First-principles data

crystal, case, functional, remark, "Mo 3d5/2 core-level binding energy (CLBE, Fermi-level reference, aligned to one measured peak) [eV]", Mo 3d5/2 CLS relative to the substrate component [eV]
Mo(110) (clean surface), "Mo atom (bonded to 4 N, and to 2 Mo of the surface) of intact adsorbed Mo(NtBu)2(NMe2)2, coverage = 0.65/nm2", RPBE ΔSCF on r2SCAN+rVV10 geometries, "its lab check passed, but had no case like this; at best metastable, as a reacted form is lower; less sure for a transition metal in a compound", 228.17, 0.28